First-principles data

When the S–Ca pair (neutral atoms, isolated) (lowest electronic state found, relative to the separated-atom limit) is calculated with scalar-relativistic ωB97M-V (remark: not checked against measurements), the E_int at R = 0.15 Å is 11148.5 eV, the E_int at R = 0.2 Å is 6396.9 eV, the E_int at R = 0.25 Å is 4074.1 eV, the E_int at R = 0.3 Å is 2805.1 eV, the E_int at R = 0.35 Å is 1931.4 eV and the E_int at R = 0.4 Å is 1365.5 eV.
When the V–Te pair (neutral atoms, isolated) (lowest electronic state found, relative to the separated-atom limit) is calculated with scalar-relativistic Hartree-Fock (remark: not checked against measurements), the E_int at R = 2.2 Å is 0.185 eV.
We ran scalar-relativistic CCSD(T) on the Ca–Co pair (neutral atoms, isolated) (lowest electronic state found, relative to the separated-atom limit) (remark: not checked against measurements) and found that its E_int at R = 0.5 Å is 1021.2 eV, its E_int at R = 0.6 Å is 536.2 eV, its E_int at R = 0.7 Å is 288.9 eV, its E_int at R = 0.8 Å is 164.1 eV, its E_int at R = 0.9 Å is 97.66 eV and its E_int at R = 1 Å is 59.67 eV.
When the Si–Ar pair (neutral atoms, isolated) (lowest electronic state found, relative to the separated-atom limit) is calculated with scalar-relativistic LDA (remark: not checked against measurements), the E_int at R = 2.8 Å is -0.215 eV.
We ran scalar-relativistic LDA on the Se–Ba pair (neutral atoms, isolated) (lowest electronic state found, relative to the separated-atom limit) (remark: not checked against measurements) and found that its E_int at R = 0.3 Å is 10960.5 eV, its E_int at R = 0.35 Å is 7455.7 eV, its E_int at R = 0.4 Å is 5132.7 eV, its E_int at R = 0.45 Å is 3622.5 eV, its E_int at R = 0.5 Å is 2650.1 eV and its E_int at R = 0.6 Å is 1520.7 eV.
We ran scalar-relativistic PBE0 on the Be–Si pair (neutral atoms, isolated) (lowest electronic state found, relative to the separated-atom limit) (remark: not checked against measurements) and found that its E_int at R = 0.05 Å is 11511.7 eV, its E_int at R = 0.07 Å is 7363.2 eV, its E_int at R = 0.1 Å is 4394.5 eV, its E_int at R = 0.125 Å is 3090.9 eV, its E_int at R = 0.15 Å is 2280.1 eV and its E_int at R = 0.2 Å is 1380.7 eV.
When an isolated pair of neutral Sr and Au atoms (lowest electronic state found, relative to the separate atoms) is calculated with scalar-relativistic ωB97M-V (remark: not checked against measurements), the E_int at R = 2.4 Å is -1.321 eV.
We ran scalar-relativistic LDA on the Nb–Rh pair (neutral atoms, isolated) (lowest electronic state found, relative to the separated-atom limit) (remark: not checked against measurements) and found that its E_int at R = 0.7 Å is 890.8 eV, its E_int at R = 0.8 Å is 522.4 eV, its E_int at R = 0.9 Å is 303.8 eV, its E_int at R = 1 Å is 178.3 eV, its E_int at R = 1.1 Å is 105.3 eV and its E_int at R = 1.2 Å is 61.17 eV.